r2SCAN predicts that Sr2Mg2Zn15 intermetallic [R-3m] has a density of 6.14 g/cc, a decomposition energy (negative if stable) of 35 meV/atom, a cohesive energy (E_coh) of 1.72 eV per atom and a DOS(EF) of 0.37 per eV per atom.

r2SCAN gives kotulskite (PdTe) [P63/mmc] a density of 8.94 g/cc, a decomposition energy (negative if stable) of 23 meV/atom, a cohesive energy (E_coh) of 3.54 eV per atom and a DOS(EF) of 0.53 per eV per atom. When it is measured, the density is 9.18 g/cm³ (kotulskite, nickeline type) and the cohesive energy is 626 kJ/mol (heats of formation).

r2SCAN predicts that NaCaBe2B2O6F [Cc] has a density of 2.76 g/cc, a decomposition energy (negative if stable) of 13 meV/atom and a cohesive energy (E_coh) of 6.10 eV per atom.

r2SCAN predicts that zinc indium aluminum oxide (Zn3InAlO6) [R3m] has a density of 5.73 g/cc, a decomposition energy (negative if stable) of 33 meV/atom and a cohesive energy (E_coh) of 4.55 eV per atom.

r2SCAN predicts that Y2ZrPd3Al3 intermetallic [Amm2] has a density of 6.45 g/cc, a decomposition energy (negative if stable) of 26 meV/atom, a cohesive energy (E_coh) of 4.96 eV per atom and a DOS(EF) of 0.63 per eV per atom.

r2SCAN predicts that Ba2Ti3O8 [P4bm] has a density of 4.21 g/cc, a decomposition energy (negative if stable) of 88 meV/atom and a cohesive energy (E_coh) of 6.46 eV per atom. Experimentally, Ba2Ti3O8 (phase not stated) has a density of 5.91 g/cm³.

r2SCAN+D4 gives diiodine hexaoxide (IO3) [P-1] a density of 5.36 g/cc and a decomposition energy (negative if stable) of 116 meV/atom.

r2SCAN predicts that indium chromium selenide (InCr4Se8) [F-43m] has a density of 5.32 g/cc, a decomposition energy (negative if stable) of -1 meV/atom, a cohesive energy (E_coh) of 3.59 eV per atom and a DOS(EF) of 0.61 per eV per atom.